O6RuScSr2 [C2/m, monoclinic]
functional: r2SCAN
net magnetization: 0.30 μB per atom

CaF5V [Immm, orthorhombic]
functional: HSE06
remark: not the ground state
net magnetization: 0.00 μB per atom